Calculated properties

DFT-r2SCAN run on an O vacancy in amorphous Ga-Zn oxide (Ga:Zn = 2:1), 168-atom sample no. 7 (remark: a learned potential made the glass; not checked against measurements) finished: site-averaged energy over all O sites above the lowest-energy form found, q = +2, locally relaxed = 2.34 eV, σ(E) across all O sites, charge state +2, local relaxation only = 0.88 eV
DFT-r2SCAN run on H at an interstitial site in amorphous In-Zn oxide (In:Zn = 5:1 at. ratio), 174-atom supercell, sample 1 (remark: a learned potential made the glass; not checked against measurements) finished: arithmetic mean of the energies at all O sites, relative to the lowest-energy form found, at charge +1 = 0.74 eV, site-to-site energy standard deviation over all O sites, charge +1 = 0.38 eV
DFT-r2SCAN run on H at an interstitial site in amorphous In-Ga oxide (In:Ga = 1:1 at. ratio), 180-atom supercell, sample 6 (remark: a learned potential made the glass; not checked against measurements) finished: arithmetic mean of the energies at all O sites, relative to the lowest-energy form found, at charge +1 = 0.85 eV, site-to-site energy standard deviation over all O sites, charge +1 = 0.36 eV
DFT-r2SCAN run on O vacancy in a-Ga₂O₃, 180-atom supercell, sample 6 (remark: a learned potential made the glass; not checked against measurements) finished: site-averaged energy over all O sites above the lowest-energy form found, q = +2, locally relaxed = 1.95 eV, σ(E) across all O sites, charge state +2, local relaxation only = 0.92 eV
DFT-r2SCAN run on H interstitial defect in amorphous In₂O₃, 180-atom supercell, sample 7 (remark: a learned potential made the glass; not checked against measurements) finished: arithmetic mean of the energies at all O sites, relative to the lowest-energy form found, at charge +1 = 0.96 eV, site-to-site energy standard deviation over all O sites, charge +1 = 0.40 eV
DFT-r2SCAN run on O vacancy in amorphous In–Ga–Zn–O with a cation ratio In:Ga:Zn of 1:3:6, 154-atom supercell, sample 7 (remark: a learned potential made the glass; not checked against measurements) finished: site-averaged energy over all O sites above the lowest-energy form found, q = +2, locally relaxed = 1.86 eV, σ(E) across all O sites, charge state +2, local relaxation only = 0.64 eV
DFT-r2SCAN run on hydrogen interstitial (H_i) in a-In-Ga-Zn-O with In:Ga:Zn = 2:1:3, 162-atom supercell, sample 3 (remark: a learned potential made the glass; not checked against measurements) finished: arithmetic mean of the energies at all O sites, relative to the lowest-energy form found, at charge +1 = 0.73 eV, site-to-site energy standard deviation over all O sites, charge +1 = 0.31 eV
DFT-r2SCAN run on interstitial H in amorphous InGaZnO4, 168-atom sample no. 4 (remark: a learned potential made the glass; not checked against measurements) finished: arithmetic mean of the energies at all O sites, relative to the lowest-energy form found, at charge +1 = 0.97 eV, site-to-site energy standard deviation over all O sites, charge +1 = 0.36 eV
DFT-r2SCAN run on V_O in amorphous In-Ga-O (In:Ga = 3:1 at. ratio), 180-atom supercell, sample 5 (remark: a learned potential made the glass; not checked against measurements) finished: site-averaged energy over all O sites above the lowest-energy form found, q = +2, locally relaxed = 1.76 eV, σ(E) across all O sites, charge state +2, local relaxation only = 0.81 eV
DFT-r2SCAN run on V_O in amorphous In-Zn-O (In:Zn = 1:5 at. ratio), 150-atom supercell, sample 5 (remark: a learned potential made the glass; not checked against measurements) finished: site-averaged energy over all O sites above the lowest-energy form found, q = +2, locally relaxed = 1.47 eV, σ(E) across all O sites, charge state +2, local relaxation only = 0.47 eV
DFT-r2SCAN run on H at an interstitial site in amorphous Ga-Zn oxide (Ga:Zn = 1:5 at. ratio), 150-atom supercell, sample 2 (remark: a learned potential made the glass; not checked against measurements) finished: arithmetic mean of the energies at all O sites, relative to the lowest-energy form found, at charge +1 = 0.82 eV, site-to-site energy standard deviation over all O sites, charge +1 = 0.39 eV
DFT-r2SCAN run on H at an interstitial site in amorphous In-Ga oxide (In:Ga = 1:5 at. ratio), 180-atom supercell, sample 4 (remark: a learned potential made the glass; not checked against measurements) finished: arithmetic mean of the energies at all O sites, relative to the lowest-energy form found, at charge +1 = 0.87 eV, site-to-site energy standard deviation over all O sites, charge +1 = 0.41 eV
DFT-r2SCAN run on hydrogen interstitial (H_i) in a-In-Ga-Zn-O with In:Ga:Zn = 1:2:1, 171-atom supercell, sample 6 (remark: a learned potential made the glass; not checked against measurements) finished: arithmetic mean of the energies at all O sites, relative to the lowest-energy form found, at charge +1 = 0.87 eV, site-to-site energy standard deviation over all O sites, charge +1 = 0.40 eV
DFT-r2SCAN run on an O vacancy in amorphous In-Zn oxide (In:Zn = 1:3), 153-atom sample no. 6 (remark: a learned potential made the glass; not checked against measurements) finished: site-averaged energy over all O sites above the lowest-energy form found, q = +2, locally relaxed = 1.80 eV, σ(E) across all O sites, charge state +2, local relaxation only = 0.68 eV
DFT-r2SCAN run on V_O in amorphous Ga-Zn-O (Ga:Zn = 1:2 at. ratio), 156-atom supercell, sample 6 (remark: a learned potential made the glass; not checked against measurements) finished: site-averaged energy over all O sites above the lowest-energy form found, q = +2, locally relaxed = 1.65 eV, σ(E) across all O sites, charge state +2, local relaxation only = 0.73 eV
DFT-r2SCAN run on V_O in amorphous In-Zn-O (In:Zn = 1:2 at. ratio), 156-atom supercell, sample 1 (remark: a learned potential made the glass; not checked against measurements) finished: site-averaged energy over all O sites above the lowest-energy form found, q = +2, locally relaxed = 1.62 eV, σ(E) across all O sites, charge state +2, local relaxation only = 0.63 eV
DFT-r2SCAN run on O vacancy in amorphous In–Ga–Zn–O with a cation ratio In:Ga:Zn of 2:1:2, 161-atom supercell, sample 5 (remark: a learned potential made the glass; not checked against measurements) finished: site-averaged energy over all O sites above the lowest-energy form found, q = +2, locally relaxed = 1.92 eV, σ(E) across all O sites, charge state +2, local relaxation only = 0.75 eV